Calculated properties

r2SCAN+rVV10 run on fluorinated Y2O3(111) surface of the bixbyite phase at a F coverage of 3.1 nm⁻², reaction Y* + 3 F* + Sn(acac)2(g) → Y vacancy + YF2(acac)(g) + SnF(acac)(g) at a top Y atom (originally bonded to 3 O and 3 F), surface area of 1.94 nm² per cell (remark: this method missed its lab check on which materials etch) finished: energy change of the overall reaction per etched atom = 7.69 eV
transition-state theory on HSE06-D3(BJ)//r2SCAN+rVV10 run on methyl-functionalized amorphous SiO2 (model of SiOCH) with 2.8 Si-CH3/nm² and 1.4 OH/nm², reaction O-H* + MoCl5 → O-MoCl4* + HCl, supercell area 1.45 nm², p_gas = 10 Pa (remark: not checked against measurements; one patch of a glass that a learned potential made; the slab may have a lower form) finished: E_a for desorption of the gaseous product (Arrhenius, 250 °C) = 0.24 eV, log10 k_des (k_des in s⁻¹) for the gaseous product at 250 °C = 11.7
RPBE//r2SCAN+rVV10 run on CoCl2(10-14) slab with one more CoCl2 unit, reaction Co* + Cl* + CH4(g) → Co(CH3)* + HCl(g) at the added Co atom (originally bonded to 4 Cl), surface area of 1.49 nm² per cell (remark: not checked against measurements; another spin state is close in energy; its electronic state is in doubt) finished: energy of reaction for ligand uptake = 1.69 eV
rev-vdW-DF2 with HSE06 band edges run on 3R-MoS2 (R3m), interstitial As, with the pure elements as reservoirs (remark: a lower state may be missing; not checked against measurements) finished: defect formation energy with E_F halfway between the VBM and CBM = 4.11 eV, ground-state defect charge for E_F − E_V = E_g/2 = -1 e
DFT-r2SCAN run on near-interface Ge dangling bond with three Ge back-bonds at GeO2/Ge(001), 1.5 Å into the Ge from interface 2, total charge +1, reaction: Ge-H → bare Ge + H in a nearby bond (remark: one path at one site in one model; a carrier stays in the bands, so the reacting atoms have another charge; not checked against measurements) finished: E_a (forward) = 1.96 eV, reverse activation energy = 0.62 eV, energy of reaction (final minus initial state) = 1.33 eV
LAK on r2SCAN geometries run on amorphous multicomponent oxide with In, Ga and Zn cations in a mole ratio of 2:2:1, Zn atom (with a share of the trapped electrons; neighbours O at 1.98, 1.98 and 2.01 Å; nearest metal In at 2.62 Å; 5.42 Å from the defect) at interstitial H (charge -1; as a hydroxyl; nearest metals In at 2.6 Å, In at 2.8 Å, In at 2.9 Å, Ga at 3.0 Å and In at 3.1 Å) (remark: such values missed their lab check; a learned potential made the glass; the structure isn't a minimum in HSE06; metals trap two of the electrons, and in HSE06 such forms are almost never as stable as charge +1; includes a lasting rearrangement of the glass) finished: QCC C_Q for Zn-67 = 7.4 MHz, η (EFG) = 0.78
RPA+rSE@PBEsol//r2SCAN+rVV10 run on SiH3(NMe2) adsorbed on Si(100)-(2×1), with one Cl on each dimer atom, adsorbed as the whole molecule, 0.85 per square nanometre (remark: not checked against measurements) finished: adsorption energy E_ads (negative = exothermic) = -0.34 eV
DFT-r2SCAN run on H_i in a-Ga-Zn-O (Ga:Zn = 1:2), total charge 0, r(H–Zn) = 1.72 Å, r(H–Ga) = 1.95 Å, r(H···O) = 2.28 Å to the nearest O (remark: a learned potential made the glass) finished: net charge on H by Bader partitioning = -0.16 e
r2SCAN+rVV10//rev-vdW-DF2 run on *CH2CCH → *CHCCH + *H on the Co/Si-terminated CoSi2(110) facet (remark: not checked against measurements) finished: reaction energy at infinite separation of the adsorbed species = 0.52 eV
DFT (LDA) run on perovskite-phase LaScO3, (001) film, -1% epitaxial strain, P21/m phase, pseudocubic a ≤ b, monodomain, at constant strain and T = 0 K (remark: not checked against measurements) finished: secant permittivity along the film normal between ±1 MV/cm = 30.8, induced OOP polarization at a bias field of 1 MV/cm = 2.64 μC cm⁻², energy density ∫E dP on charging to 1 MV/cm along the surface normal = 1.34 J/cm³
HSE06 on r2SCAN geometries run on amorphous multicomponent oxide with In, Ga and Zn cations in a mole ratio of 3:1:1, O atom (bonded to 1 In, 1 Ga and 1 Zn; 2.92 Å from the defect) at an O vacancy (charge +2; the missing O was bonded to 2 In and 2 Zn; nearest metals Zn at 2.2 Å, Zn at 2.7 Å, In at 2.9 Å, Ga at 3.1 Å and Ga at 3.1 Å) (remark: such values missed their lab check; a learned potential made the glass) finished: oxygen-17 quadrupolar coupling C_Q = 6.19 MHz
DFT-PBEsol run on wurtzite AlN with 16.7% Zn and 16.7% Si on the cation sublattice, (0001) layer biaxially strained by -3%, one Al32Zn8Si8N48 quasirandom cell, no configurational averaging (remark: not checked against measurements) finished: c-axis longitudinal speed of sound under open-circuit conditions = 10.64 km s⁻¹